First-principles data

r²SCAN+U gives ThHfV2O9 (space group Cmc21, orthorhombic) a formation energy from the elements of -3.12 eV per atom. r2SCAN meta-GGA predicts that strontium metatantalate (SrTa2O6) (space group P4/mmm, tetragonal) has a magnetic moment of 0.00 Bohr magnetons per atom.